DFT results

H-covered Ge(111), neutral P atom on Ge's site, 1.25 nm² cell by r2SCAN+rVV10 -> average P–host bond length in the topmost atomic layer 2.40 Å, mean P–host bond length with P one atomic layer below the topmost layer 2.39 Å, average phosphorus–host bond length (phosphorus in the third atomic layer) 2.40 Å, mean length of the P atom's bonds to the host (in the fourth atomic layer) 2.42 Å, mean length of the P atom's bonds to the host (in the eighth atomic layer) 2.43 Å, mean length of the P atom's bonds to the host (in the top atomic layer, without that site's H) 2.39 Å